Calculated properties

crystal	case	functional	H-O bond distance at the defect site [Å]	H···O distance from the defect H atom to the nearest acceptor it points toward [Å]	shortest F–O bond length at the defect [Å]
m-HfO2	F at an interstitial site neighboring H at an interstitial site, charge +1, C1 symmetry	HSE06 at r2SCAN's lattice	0.969	1.829	2.112